Calculated properties

Q: What does PBEsol+DMFT give for tetragonal Fe₂Al₃ (I4/mmm)?
A: The maximum dynamically screened moment of a d shell in the paramagnetic state is 0.299 Bohr magnetons, the maximum instantaneous local moment of a d shell is 1.625 Bohr magnetons and the ratio of the quasiparticle effective mass to the band mass is 1.450.

Task: estimate the PBEsol+DMFT result for trigonal PtCoGe(11-20) (P3m1) (6.1 Å film).
Answer: maximum dynamically screened moment of a d shell in the paramagnetic state 1.352 Bohr magnetons, maximum instantaneous local moment of a d shell 1.729 Bohr magnetons and ratio of the quasiparticle effective mass to the band mass 3.485

Q: What does PBEsol+DMFT give for orthorhombic CoPTe (Pmn2₁)?
A: The maximum dynamically screened moment of a d shell in the paramagnetic state is 0.039 Bohr magnetons, the maximum instantaneous local moment of a d shell is 1.323 Bohr magnetons and the ratio of the quasiparticle effective mass to the band mass is 1.167.

Task: estimate the PBEsol+DMFT result for Fe incorporated on the Mg sublattice in geikielite (MgTiO₃) (1 in 8).
Answer: maximum dynamically screened moment of a d shell in the paramagnetic state 3.798 Bohr magnetons and maximum instantaneous local moment of a d shell 3.831 Bohr magnetons

Q: What does PBEsol+DMFT give for tetragonal Fe₅Co₂Ni (I4/mmm)?
A: The maximum dynamically screened moment of a d shell in the paramagnetic state is 2.223 Bohr magnetons and the maximum instantaneous local moment of a d shell is 2.567 Bohr magnetons.

Task: estimate the PBEsol+DMFT result for neutral Al on the Ga site in cubic Fe₂GaAl (Fm-3m) (32-atom cell).
Answer: maximum dynamically screened moment of a d shell in the paramagnetic state 0.712 Bohr magnetons and maximum instantaneous local moment of a d shell 1.795 Bohr magnetons

Task: estimate the PBEsol+DMFT result for trigonal NbFe₈Al₃ (P3m1).
Answer: maximum dynamically screened moment of a d shell in the paramagnetic state 1.171 Bohr magnetons and maximum instantaneous local moment of a d shell 2.077 Bohr magnetons

Q: What does PBEsol+DMFT give for tetragonal RhCo₄Ga₅(110) (P4/mmm) (6.1 Å film)?
A: The maximum dynamically screened moment of a d shell in the paramagnetic state is 0.362 Bohr magnetons, the maximum instantaneous local moment of a d shell is 1.450 Bohr magnetons and the ratio of the quasiparticle effective mass to the band mass is 1.637.

Q: What does PBEsol+DMFT give for S incorporated on the O sublattice (next to 1 P) in serrabrancaite (H₂MnPO₅) (1 in 20) (remark: not the ground state)?
A: The maximum dynamically screened moment of a d shell in the paramagnetic state is 4.015 Bohr magnetons and the maximum instantaneous local moment of a d shell is 4.098 Bohr magnetons.

Task: estimate the PBEsol+DMFT result for orthorhombic MoPd₅Cu₂ (Fmmm).
Answer: maximum dynamically screened moment of a d shell in the paramagnetic state 0.822 Bohr magnetons, maximum instantaneous local moment of a d shell 2.010 Bohr magnetons and ratio of the quasiparticle effective mass to the band mass 1.386

Q: What does PBEsol+DMFT give for tetragonal Hf₂Zr₂Ni₃As₈ (P-4m2)?
A: The maximum dynamically screened moment of a d shell in the paramagnetic state is 0.047 Bohr magnetons and the maximum instantaneous local moment of a d shell is 0.970 Bohr magnetons.

Task: estimate the PBEsol+DMFT result for a neutral B interstitial defect in monoclinic NbCr₂Se₆ (C2/m) (27-atom cell).
Answer: maximum dynamically screened moment of a d shell in the paramagnetic state 3.093 Bohr magnetons and maximum instantaneous local moment of a d shell 3.342 Bohr magnetons

Q: What does PBEsol+DMFT give for L12 Fe₃Pt (Pm-3m)?
A: The maximum dynamically screened moment of a d shell in the paramagnetic state is 1.931 Bohr magnetons and the maximum instantaneous local moment of a d shell is 2.469 Bohr magnetons.

Task: estimate the PBEsol+DMFT result for the (10-10) surface of TiCoAl (P-62m) (8.0 Å film).
Answer: maximum dynamically screened moment of a d shell in the paramagnetic state 0.268 Bohr magnetons, maximum instantaneous local moment of a d shell 1.652 Bohr magnetons and ratio of the quasiparticle effective mass to the band mass 1.353

Task: estimate the PBEsol+DMFT result for a neutral Se vacancy defect in hexagonal MnHgSe₂ (P6₃/mmc) (32-atom cell).
Answer: maximum dynamically screened moment of a d shell in the paramagnetic state 3.618 Bohr magnetons and maximum instantaneous local moment of a d shell 3.774 Bohr magnetons

Task: estimate the PBEsol+DMFT result for Ti7AlO12 (P1) (remark: doubtful: the cells may differ in a second way, such as a distortion that only some of them made, so their differences needn't come from the stated change).
Answer: maximum dynamically screened moment of a d shell in the paramagnetic state 0.711 Bohr magnetons and ratio of the quasiparticle effective mass to the band mass 2.146

Task: estimate the PBEsol+DMFT result for the (0001) surface of BaMn3As3 (P63/m) (10.2 Å film).
Answer: maximum dynamically screened moment of a d shell in the paramagnetic state 1.153 Bohr magnetons, maximum instantaneous local moment of a d shell 2.276 Bohr magnetons and ratio of the quasiparticle effective mass to the band mass 2.234

Task: estimate the PBEsol+DMFT result for tetragonal WFeIr₆ (P4/mmm).
Answer: maximum dynamically screened moment of a d shell in the paramagnetic state 2.365 Bohr magnetons and maximum instantaneous local moment of a d shell 2.670 Bohr magnetons

Task: estimate the PBEsol+DMFT result for VGeO4 (I41md).
Answer: maximum dynamically screened moment of a d shell in the paramagnetic state 1.013 Bohr magnetons and maximum instantaneous local moment of a d shell 1.547 Bohr magnetons

Q: What does PBEsol+DMFT give for trigonal KNiIrCl₆ (P312)?
A: The maximum dynamically screened moment of a d shell in the paramagnetic state is 1.887 Bohr magnetons and the maximum instantaneous local moment of a d shell is 1.919 Bohr magnetons.

Q: What does PBEsol+DMFT give for Li incorporated on the Cu sublattice in tetragonal Ru₂NiCu (P4/mmm) (1 in 9)?
A: The maximum dynamically screened moment of a d shell in the paramagnetic state is 0.283 Bohr magnetons and the maximum instantaneous local moment of a d shell is 1.594 Bohr magnetons.

Q: What does PBEsol+DMFT give for Heusler MnCo2Si (Fm-3m)?
A: The maximum dynamically screened moment of a d shell in the paramagnetic state is 3.276 Bohr magnetons and the maximum instantaneous local moment of a d shell is 3.479 Bohr magnetons.

Task: estimate the PBEsol+DMFT result for monoclinic Zr₆TiVN₂ (Cm).
Answer: maximum dynamically screened moment of a d shell in the paramagnetic state 0.482 Bohr magnetons, maximum instantaneous local moment of a d shell 1.939 Bohr magnetons and ratio of the quasiparticle effective mass to the band mass 1.137

Task: estimate the PBEsol+DMFT result for a neutral Hf vacancy defect in cubic HfTaFe₄ (F-43m) (24-atom cell).
Answer: maximum dynamically screened moment of a d shell in the paramagnetic state 1.126 Bohr magnetons and maximum instantaneous local moment of a d shell 2.097 Bohr magnetons

Q: What does PBEsol+DMFT give for O incorporated on the B sublattice in tetragonal Mn₂B (I4/mcm) (25% O)?
A: The maximum dynamically screened moment of a d shell in the paramagnetic state is 0.620 Bohr magnetons and the maximum instantaneous local moment of a d shell is 2.123 Bohr magnetons.

Q: What does PBEsol+DMFT give for Fe incorporated on the Co sublattice (site 2 of 4) in hexagonal Ru₅Co₇ (P-6m2) (14.3% Fe)?
A: The maximum dynamically screened moment of a d shell in the paramagnetic state is 1.735 Bohr magnetons and the maximum instantaneous local moment of a d shell is 2.388 Bohr magnetons.

Q: What does PBEsol+DMFT give for CuAl2-type FeSn₂ (remark: not the ground state)?
A: The maximum dynamically screened moment of a d shell in the paramagnetic state is 1.449 Bohr magnetons and the maximum instantaneous local moment of a d shell is 2.150 Bohr magnetons.

Task: estimate the PBEsol+DMFT result for cubic Na₃NbSe₄ (I-43m).
Answer: maximum dynamically screened moment of a d shell in the paramagnetic state 0.000 Bohr magnetons and maximum instantaneous local moment of a d shell 1.656 Bohr magnetons

Q: What does PBEsol+DMFT give for cubic perovskite BaNbO3 (Pm-3m)?
A: The maximum dynamically screened moment of a d shell in the paramagnetic state is 0.197 Bohr magnetons and the maximum instantaneous local moment of a d shell is 1.488 Bohr magnetons.

Q: What does PBEsol+DMFT give for monoclinic Ti₂CrMnO₈ (Cm)?
A: The maximum dynamically screened moment of a d shell in the paramagnetic state is 2.897 Bohr magnetons and the maximum instantaneous local moment of a d shell is 3.098 Bohr magnetons.

Task: estimate the PBEsol+DMFT result for a neutral Ge interstitial in Ti2Fe3Ge2 (R3m) (28-atom cell).
Answer: maximum dynamically screened moment of a d shell in the paramagnetic state 0.409 Bohr magnetons and maximum instantaneous local moment of a d shell 1.715 Bohr magnetons

Task: estimate the PBEsol+DMFT result for Al incorporated on the Zn sublattice in monoclinic ZnTiSiO₅ (Cc) (1 in 4).
Answer: maximum dynamically screened moment of a d shell in the paramagnetic state 0.960 Bohr magnetons and maximum instantaneous local moment of a d shell 1.368 Bohr magnetons